Calculated properties

r2SCAN+rVV10 predicts that monoclinic PaIBr3 (space group C2/m, #12) has a mean energy of the filled bromine 4p states measured from the valence band edge of -3.17 eV.

r2SCAN+U gives cubic PrCu3Ru4O12 (space group Im-3, #204) a real part ε1 of the complex permittivity for 633 nm light of 5.2 and an ε″(633 nm) of 2.6.

r2SCAN gives monoclinic LiSr2Co2N3 (space group C2/c, #15) a Co–N nearest-neighbor distance of 1.82 angstrom, a Li–N nearest-neighbor distance of 1.98 angstrom and a Sr–N nearest-neighbor distance of 2.54 angstrom.

r2SCAN+rVV10 gives triclinic C9H16N3O5P (space group P-1, #2) a formation energy per atom of -0.50 eV per atom.

r2SCAN gives tetragonal Co2MnS4 (space group P4_122, #91) a formation energy per atom of -0.66 eV per atom.

r2SCAN+U+rVV10 gives TlCdFeCl5 (space group C2/c) a ΘCW of -2.1 K.

HSE06 gives Li2CaLuF8 (space group I-4) a theoretical band gap of 0.00 eV.

r2SCAN predicts that monoclinic Rh7SnBi2Te2 (space group C2/m, #12) has an unscreened free-electron (Drude) plasma energy of 3.84 eV, an unscreened plasma energy (minimum over polarisation directions) of 1.44 eV, a lowest bulk plasmon energy of 15.49 eV, a −ε1/ε2 at 633 nm of 0.25, a solar absorptance at zero transmittance of 37 % and a T_vis of a 10 nm film of 19 %.

r2SCAN predicts that rhombohedral Mg2GaVO6 (space group R3, #146) has an average QTAIM charge of Mg of 1.76 e, an average QTAIM charge of Ga of 1.95 e, an average QTAIM charge of V of 2.35 e and an average QTAIM charge of O of -1.30 e.

r2SCAN gives tetragonal SrCa2PdN (space group P4/mmm, #123) a spectral width of the indefinite-permittivity range of 0.00 eV and a ⟨ε2^inter⟩ (800–2500 nm) of 2.5.

HSE06 predicts that triclinic RbPaH2Cl8 (space group P-1, #2) has a theoretical band gap of 4.28 eV.

r2SCAN+U gives Cs2NpBr6 (space group Fm-3m) (remark: One compound that might be among its lowest competing phases, CsNp2Br7 (structure by analogy, space group Pnma, with 40 atoms in its primitive cell), went uncalculated, so the energy above the hull may be too low) an energy above hull (E_hull) of 0.0 meV/atom.

r2SCAN+rVV10 gives the 119Sn Mössbauer spectrum of MnIn4SnSe8 (space group R3m) a chemical isomer shift of tin relative to SnO2 or CaSnO3 of 3.38 mm/s, a nuclear quadrupole splitting of Sn of 0.11 mm/s, a Sn-site Vzz of -1.29 ×10²¹ V/m² and an electric field gradient asymmetry η at the tin nucleus of 0.00.

r2SCAN predicts that orthorhombic YSeF (space group Cmcm, #63) has an average QTAIM charge of Y of 2.16 e, an average QTAIM charge of Se of -1.32 e and an average QTAIM charge of F of -0.83 e.

r2SCAN predicts that tetragonal CaPt7Bi2P2 (space group I4/mmm, #139) has a Ca-site Vzz of -0.85 ×10²¹ V/m², an electric field gradient asymmetry η at the calcium nucleus of 0.00, a magnitude of the Ca quadrupole coupling constant of 0.842 MHz, a highest pure quadrupole resonance frequency of calcium of 0.180 MHz, a Bi-site Vzz of -23.5 ×10²¹ V/m² and an electric field gradient asymmetry η at the bismuth nucleus of 0.00.

r2SCAN predicts that monoclinic Sc2AuZn2 (space group Cm, #8) has a density of states at the Fermi energy of 0.61 per eV per atom.

r2SCAN predicts that Pb2Cd3(SeO3)4I2 (space group P2/c) has a C44 of 17.2 GPa, a C55 of 11.4 GPa, a C66 of 18.0 GPa, a C15 of -5.5 GPa, a C25 of -2.3 GPa and a C35 of -8.7 GPa.

r2SCAN gives orthorhombic Th2NiB10 (space group Pbam, #55) a spectral width of the indefinite-permittivity range of 0.00 eV and a ⟨ε2^inter⟩ (800–2500 nm) of 23.

r2SCAN predicts that CaNi2B (space group P6222) has a volume of 13.2 Å³/atom.

r2SCAN predicts that orthorhombic Ag3ZnAl2 (space group Pmmn, #59) has an incompressibility of 104 GPa.

r2SCAN gives Sr2CuGe3 (space group Fmmm) an average QTAIM atomic volume of Sr of 19.9 Å^3, an average QTAIM atomic volume of Cu of 20.4 Å^3 and an average QTAIM atomic volume of Ge of 27.7 Å^3.

r2SCAN gives GdCu2Si2 (space group I4/mmm) a density of states at the Fermi energy of 0.24 per eV per atom.

r2SCAN+U predicts that CoTaO4 (space group P2/c) has a Co–O nearest-neighbor distance of 1.89 angstrom and a Ta–O nearest-neighbor distance of 1.92 angstrom.

r2SCAN gives rhombohedral Ta7W (space group R-3m, #166) (remark: metallic, and in good metals electrons carry most of the heat) a K/G of 3.11, a longitudinal wave speed cL of 4.23 km/s, a transverse elastic wave velocity vt of 2.01 km/s, a Debye sound velocity vD of 2.26 km/s, a Debye temperature (ΘD) of 258 K and a minimum lattice thermal conductivity of 0.68 W/m·K.